CH3OH on the Ir(111) surface at a hexafluoroacetylacetonate precoverage of 1.9 nm⁻², 1.61 nm² cell, hfac: hexafluoroacetylacetonate
functional: optB88-vdW//rev-vdW-DF2
remark: the same calculation in rev-vdW-DF2 missed its lab check on clean surfaces
energy of adsorption (negative = exothermic): -1.00 eV

the reaction SiH3Cl* → SiH2Cl* + H* on Si-terminated NbSi2(10-12) precovered with 13.7 Si per nm², 1.53 nm² cell
functional: rev-vdW-DF2
remark: the layer has a lower arrangement that the search missed
TS Si···H distance (bond cleavage): 1.65 angstrom
ν_imag of the transition state (magnitude, slab frozen): 104 cm⁻¹
Bader charge on the adsorbate in the transition state (net): -0.30 e
zero-point energy correction to the forward activation energy: -0.07 eV

RhSi (rhodium silicide) [Pnma], migration of the Ar interstitial, Ar substituting for Si and displacing it when at rest, top saddle along the 3D diffusion path, Ar bonded to 3 Rh and 3 Si, host Rh/Si shifted off ideal lattice positions
functional: r²SCAN
smallest ħω of the three localized Ar modes in a rigid host lattice: 21 meV
second-lowest of the three local vibrational mode energies of Ar (host atoms fixed): 29 meV
ħω_max of the three Ar modes (fixed host): 39 meV

pristine (10-10) surface of wurtzite ZnO, ordered monolayer of the phosphonic acid C11H26NO3P (R-PO(OH)2 → RPO3H* + H*, R = 11-aminoundecyl, H* on a surface anion), 2.98 × 10¹⁴ molecules/cm², 1 per cell
functional: rev-vdW-DF2
remark: this kind of calculation missed its lab check; such changes were mostly too negative
ΔWF upon coating (vacuum-level offset, band bending not included): -1.38 eV